DFT results

HfCp(NMe2)3 adsorbed on GaN(0001), with NH2 on three in four of the top Ga atoms and NH3 on the rest (coverage 0.95 per nm², intact) was studied in r2SCAN+rVV10 (remark: the slab has an unscreened polarization field), where its shortest non-bonded adsorbate H to surface H distance equals 2.23 Å, its maximum adsorption-induced Hf–C bond length change equals -0.052 Å and its maximum adsorption-induced Hf–N bond length change equals 0.027 Å.
SiMe2(NMe2)2 adsorbed on 4H-SiC(0001), with one H on each top Si atom (coverage 1.02 per nm², intact) was studied in r2SCAN+rVV10, where its shortest non-bonded adsorbate H to surface H distance equals 2.28 Å and its maximum adsorption-induced Si–N bond length change equals 0.010 Å.